{"formula": "tetragonal Sr2HfO4 (strontium hafnium oxide)", "sg": "I4/mmm, tetragonal", "case": "at a pressure of 6 GPa", "xc": "DFT (PBEsol)", "computed band gap [eV]": 3.65}
{"formula": "hexagonal KPb2AsF2", "sg": "P-6m2, hexagonal", "case": "at a pressure of 2 GPa", "xc": "PW91", "computed band gap [eV]": 0.23}
{"formula": "rhombohedral W4HfCN4", "sg": "R3m, rhombohedral", "xc": "DFT (PBE)", "computed band gap [eV]": 0.00}
{"formula": "Cd2SbTaAs4", "sg": "Pmm2", "xc": "r²SCAN0", "computed band gap [eV]": 0.00}
{"formula": "orthorhombic KFeHf2O6 (potassium iron hafnium oxide)", "sg": "Amm2, orthorhombic", "xc": "hybrid DFT (HSE06)", "remark": "not the ground state", "computed band gap [eV]": 2.62}
{"formula": "tetragonal intermetallic TaNiAl2", "sg": "I-4m2, tetragonal", "case": "-3% uniaxial strain parallel to [001]", "xc": "DFT (PBE)", "computed band gap [eV]": 0.00}
{"formula": "monoclinic Mo4Se7S", "sg": "Cm, monoclinic", "xc": "HSE06@PBE", "computed band gap [eV]": 1.14}
{"formula": "orthorhombic BPO4", "sg": "I222, orthorhombic", "xc": "rSCAN", "computed band gap [eV]": 6.63}